Simulation summary

transition-state theory on optB88-vdW//r2SCAN+rVV10 gives the reaction O-H* + Hf(NMe2)4 → O-Hf(NMe2)3* + HNMe2 (Hf(NMe2)4 = tetrakis(dimethylamido)hafnium) at a full inhibitor layer of bis(dimethylamino)dimethylsilane (bound by SiMe2(NMe2)2 + H* → SiC4H12N* + C2H7N; 0.7 per nm²) on methylated amorphous SiO2 with 2.8 Si-CH3/nm² and 1.4 OH/nm² (model of SiOCH) (1.45 nm² supercell, gas pressure 10 Pa) (remark: not checked against measurements; from a constrained structure, not a true saddle; one patch of a glass that a learned potential made; the slab may have a lower form; the top may be a constrained point on the way into the layer; with estimated vibrations) a base-10 logarithm of the per-site net rate in s⁻¹ at 150 °C, assuming no competing reactions of 0.3, a base-10 logarithm of the per-site net rate in s⁻¹ at 250 °C, assuming no competing reactions of -0.8 and a base-10 logarithm of the per-site net rate in s⁻¹ at 350 °C, assuming no competing reactions of -1.5.
r2SCAN + transition-state theory with a kT/h prefactor predicts that an In dangling bond (backed by two P and one O) near the interface of HfO2 on In-terminated InP(001) (0.9 Å into the InP from interface 2, the lower cation-terminated (001) face of InP against HfO2, total charge +1, reaction: In-H + H in a bond of the channel → bare In + H2) (remark: one path at one site in one model; the bonds that change differ from those named; the reactants have a lower arrangement; not checked against measurements) has an order of magnitude, log10(k/s⁻¹), of the forward rate with zero-point vibrational energy correction at 125 °C of 9.2 and an order of magnitude, log10(k/s⁻¹), of the forward rate with zero-point vibrational energy correction at 400 °C of 10.9.